First-principles data

DD-PBE0 on HSE06 geometries run on monoclinic HfO2 (space group P21/c), Nb on Hf's site next to interstitial F, charge -1, spin 1/2, about C1 symmetry, nucleus: O with 2 Hf at 2.04 to 2.05 Å and 1 Nb at 2.09 Å, 2.09 Å from the atom with the most spin (remark: the sign means little, as η is near 1) finished: nuclear quadrupole coupling constant of ¹⁷O = 1.46 MHz